[revPBE] cubic Rb2NaYF6 [Fm-3m], on the lattice of Cs2NaYF6: electron effective mass m* = 0.55 mₑ